First-principles data

mBEEF predicts that VIn3O6 (space group R3) (spins alternating (0001) planes) (remark: doubtful: it includes the strain energy of another functional's geometry) has a relative energy vs. FM start of -10.01 meV per V atom.